r2SCAN+rVV10 predicts that Sn2Se2S in Immm has an interband ε2 (3 eV) of 13 and an interband ε2 (5 eV) of 8.9.
r2SCAN predicts that Ba2Rh3AgSn4 in P-4m2 has a states at the Fermi level of 0.64 per eV per atom.